compound & space group & case & method & reciprocal of the direction-averaged inverse hole effective mass [m_e] & strain energy [meV atom⁻¹] & average in-plane stress (tensile positive) [GPa] \\
\hline
ZrBa₂Si₂O₈ & #100 & +1.5% (001) biaxial strain & PBE & 3.076 & 4.145 & 2.863 \\